With BEEF-vdW, we obtain for Pb$_{4}$At$_{5}$I$_{3}$ (#8) an energy of mixing from PbAt2 and PbI2 in the P63mc structure of 0.227 meV/atom.